First-principles data

monoclinic V₃Sr₂O₉ (P2₁/c) by r²SCAN+U => average Bader volume per Sr atom 16.8 Å3, average Bader volume per V atom 7.2 Å3, average Bader volume per O atom 14.4 Å3
Sr2Ni4Ga3Si (P-4m2) by r²SCAN => product of resistivity and electron mean free path along the least favourable axis 30.3 ×10⁻¹⁶ Ω m²
triclinic YPSe₃S (P1̄) by r²SCAN => r2SCAN gap without SOC 1.63 eV
rhombohedral HfCaSb₂ (R3m) by r²SCAN+rVV10 => small-sphere absorption in water over the 400–700 nm range 15 μm²/μm³, small-sphere absorption in water over the 700–1350 nm range 6.1 μm²/μm³